Computed values

* orthorhombic Ba2IrPtSn4 (Amm2, #38): r2SCAN absorption of a small sphere in water (400 to 700 nm) 17 μm²/μm³, absorption of a small sphere in water (700 to 1350 nm) 9.6 μm²/μm³
* monoclinic Ca3GaAl3 (C2/m, #12): r2SCAN absorption of a small sphere in water (400 to 700 nm) 17 μm²/μm³, absorption of a small sphere in water (700 to 1350 nm) 5.9 μm²/μm³
* Cu3Au-type ZrIr3: r2SCAN absorption of a small sphere in water (400 to 700 nm) 9.7 μm²/μm³, absorption of a small sphere in water (700 to 1350 nm) 4.9 μm²/μm³
* hexagonal Sc2Ir3Ga (P63/mmc, #194): r2SCAN absorption of a small sphere in water (400 to 700 nm) 13 μm²/μm³, absorption of a small sphere in water (700 to 1350 nm) 4.6 μm²/μm³
* monoclinic La6CP2S3 (C2/m, #12): r2SCAN+rVV10 absorption of a small sphere in water (400 to 700 nm) 9.3 μm²/μm³, absorption of a small sphere in water (700 to 1350 nm) 18 μm²/μm³
* Ca4ScGa5 (P4/mmm): r2SCAN absorption of a small sphere in water (400 to 700 nm) 21 μm²/μm³, absorption of a small sphere in water (700 to 1350 nm) 6.2 μm²/μm³
* tetragonal ZrRh5Ga4 (P4/mmm, #123): r2SCAN absorption of a small sphere in water (400 to 700 nm) 15 μm²/μm³, absorption of a small sphere in water (700 to 1350 nm) 5.3 μm²/μm³
* orthorhombic ScHf2Sn (Cmcm, #63): r2SCAN absorption of a small sphere in water (400 to 700 nm) 16 μm²/μm³, absorption of a small sphere in water (700 to 1350 nm) 4.5 μm²/μm³
* orthorhombic Mo2Fe3B2 (Cmmm, #65): r2SCAN absorption of a small sphere in water (400 to 700 nm) 11 μm²/μm³, absorption of a small sphere in water (700 to 1350 nm) 4.5 μm²/μm³
* TiPt3Zn2 (P-3m1): r2SCAN absorption of a small sphere in water (400 to 700 nm) 16 μm²/μm³, absorption of a small sphere in water (700 to 1350 nm) 5.7 μm²/μm³
* tetragonal Rh5SnAs (P4/mmm, #123): r2SCAN absorption of a small sphere in water (400 to 700 nm) 13 μm²/μm³, absorption of a small sphere in water (700 to 1350 nm) 4.7 μm²/μm³
* BaCu6P2 (P4/mmm): r2SCAN absorption of a small sphere in water (400 to 700 nm) 20 μm²/μm³, absorption of a small sphere in water (700 to 1350 nm) 9.3 μm²/μm³
* tetragonal AuGa2Se4 (P-42m, #111): r2SCAN+rVV10 absorption of a small sphere in water (400 to 700 nm) 6.0 μm²/μm³, absorption of a small sphere in water (700 to 1350 nm) 13 μm²/μm³
* monoclinic Pt2Sb (C2/m, #12): r2SCAN absorption of a small sphere in water (400 to 700 nm) 15 μm²/μm³, absorption of a small sphere in water (700 to 1350 nm) 4.0 μm²/μm³
* tetragonal Nb4NiBi2 (I4/mcm, #140): r2SCAN absorption of a small sphere in water (400 to 700 nm) 11 μm²/μm³, absorption of a small sphere in water (700 to 1350 nm) 4.4 μm²/μm³
* orthorhombic SrCaGa (Pnma, #62): r2SCAN absorption of a small sphere in water (400 to 700 nm) 45 μm²/μm³, absorption of a small sphere in water (700 to 1350 nm) 6.6 μm²/μm³